Calculated properties

formula; case; method; remark; result
amorphous In-Zn-O with In:Zn = 2:1; "In atom (bonded to 7 O; to 6 O without the defect; 2.74 Å from the defect) at interstitial H (charge -1; as a hydroxyl; nearest metals In at 2.5 Å, Zn at 2.6 Å, In at 2.7 Å, In at 2.9 Å and In at 2.9 Å)"; LAK on r²SCAN geometries; "such values missed their lab check, which had only other elements; a learned potential made the glass; it may ionize in a larger cell; metals trap two of the electrons, and in HSE06 such forms are almost never as stable as charge +1; includes a lasting rearrangement of the glass; the sign means little, as η is near 1"; QCC C_Q for In-115 -115 MHz
amorphous In-Ga-O with In:Ga = 3:1; "In atom (bonded to 5 O; to 6 O without the defect; 2.32 Å from the defect) at an O vacancy (charge +2; the missing O was bonded to 3 In and 1 Ga; nearest metals In at 2.2 Å, Ga at 2.3 Å, In at 2.3 Å, In at 2.8 Å and Ga at 3.1 Å)"; r2SCAN; "such values missed their lab check, which had only other elements; a learned potential made the glass; the sign means little, as η is near 1"; "QCC C_Q for In-115 346 MHz; electric-field-gradient (EFG) asymmetry η 0.95"
amorphous InGaZnO4 quenched at 270 K/ps; "In atom (bonded to 6 O; 2.68 Å from the defect) at interstitial H (charge +1; as a hydroxyl; nearest metals Zn at 2.4 Å, Zn at 2.6 Å, In at 2.7 Å, Ga at 3.0 Å and In at 3.0 Å)"; HSE06 on r²SCAN geometries; "such values missed their lab check, which had only other elements; a learned potential made the glass; includes a lasting rearrangement of the glass"; QCC C_Q for In-115 201 MHz
amorphous In2O3; "In atom (neighbours O at 2.11, 2.14, 2.14, 2.16 and 2.43 Å; H at 1.89 Å; nearest metal In at 3.23 Å; 1.89 Å from the defect) at interstitial H (charge -1; as H on metal; nearest metals In at 1.9 Å, In at 1.9 Å, In at 2.6 Å, In at 2.6 Å and In at 3.8 Å)"; HSE06 on r²SCAN geometries; "such values missed their lab check, which had only other elements; a learned potential made the glass; usually not the lowest form at this charge"; "QCC C_Q for In-115 213 MHz; electric-field-gradient (EFG) asymmetry η 0.49"
amorphous indium gallium zinc oxide with an atomic ratio of In:Ga:Zn = 3:1:2; In atom (bonded to 6 O at 2.14 to 2.42 Å), quenched sample no. 4, free of defects; r²SCAN with semicore states; "such values missed their lab check, which had only other elements; a learned potential made the glass"; QCC C_Q for In-115 137 MHz
amorphous indium gallium zinc oxide with an atomic ratio of In:Ga:Zn = 10:1:1; "In atom (bonded to 4 O; 2.49 Å from the defect) at an O vacancy holding two H (charge 0; as two H on metals; the missing O was bonded to 3 In; nearest metals In at 1.7 Å, In at 2.3 Å, In at 2.3 Å, In at 3.1 Å and In at 3.6 Å)"; r2SCAN; "such values missed their lab check, which had only other elements; a learned potential made the glass"; "QCC C_Q for In-115 332 MHz; electric-field-gradient (EFG) asymmetry η 0.20"
amorphous In-Zn-O with In:Zn = 1:1; "In atom (bonded to 6 O; 2.89 Å from the defect) at interstitial H (charge -1; as a hydroxyl; nearest metals In at 2.6 Å, In at 2.6 Å, Zn at 2.7 Å, In at 2.7 Å and In at 2.9 Å)"; LAK on r²SCAN geometries; "such values missed their lab check, which had only other elements; a learned potential made the glass; it may ionize in a larger cell; metals trap two of the electrons, and in HSE06 such forms are almost never as stable as charge +1; the sign means little, as η is near 1"; QCC C_Q for In-115 137 MHz
amorphous In-Zn oxide (In:Zn = 1:2); "In atom (bonded to 6 O; 3.58 Å from the defect) at an O vacancy (charge 0; the missing O was bonded to 2 In and 2 Zn; nearest metals In at 1.5 Å, Zn at 1.9 Å, In at 2.6 Å, Zn at 3.0 Å and Zn at 3.0 Å)"; LAK on r²SCAN geometries; "such values missed their lab check, which had only other elements; a learned potential made the glass"; QCC C_Q for In-115 119 MHz
amorphous indium gallium zinc oxide with an atomic ratio of In:Ga:Zn = 3:1:1; "In atom (with a share of the trapped electrons; neighbours O at 2.12, 2.12, 2.23, 2.33 and 2.64 Å; nearest metal In at 2.78 Å; 3.52 Å from the defect) at interstitial H (charge -1; as a hydroxyl; nearest metals Zn at 2.5 Å, Ga at 2.5 Å, Zn at 2.5 Å, In at 2.6 Å and In at 2.8 Å)"; HSE06 on r²SCAN geometries; "such values missed their lab check, which had only other elements; a learned potential made the glass; it may ionize in a larger cell; metals trap two of the electrons, and in HSE06 such forms are almost never as stable as charge +1; includes a lasting rearrangement of the glass"; "QCC C_Q for In-115 -273 MHz; electric-field-gradient (EFG) asymmetry η 0.35"
amorphous indium gallium zinc oxide with an atomic ratio of In:Ga:Zn = 1:1:2; In atom (bonded to 5 O at 2.07 to 2.38 Å), quenched sample no. 3, free of defects; HSE06 on r²SCAN geometries; "such values missed their lab check, which had only other elements; a learned potential made the glass"; QCC C_Q for In-115 198 MHz
amorphous In-Ga-Zn oxide (In:Ga:Zn = 2:1:3); "In atom (bonded to 6 O; 3.93 Å from the defect) at an O vacancy holding one H (charge -1; as H on metal; the missing O was bonded to 1 In, 1 Ga and 2 Zn; nearest metals In at 1.9 Å, Ga at 1.9 Å, Zn at 2.4 Å, Zn at 2.4 Å and Zn at 3.4 Å)"; r2SCAN; "such values missed their lab check, which had only other elements; a learned potential made the glass; it may ionize in a larger cell; metals trap two of the electrons, and in HSE06 such forms are almost never as stable as charge +1"; "QCC C_Q for In-115 274 MHz; electric-field-gradient (EFG) asymmetry η 0.50"
amorphous In-Ga-Zn oxide (In:Ga:Zn = 2:1:2); "In atom (bonded to 5 O and 1 H; to 6 O without the defect; 2.24 Å from the defect) at an O vacancy holding one H (charge +1; as H on metal; the missing O was bonded to 2 In and 2 Zn; nearest metals Zn at 1.8 Å, Zn at 1.9 Å, In at 2.2 Å, In at 2.6 Å and Ga at 3.4 Å)"; HSE06 on r²SCAN geometries; "such values missed their lab check, which had only other elements; a learned potential made the glass"; QCC C_Q for In-115 -217 MHz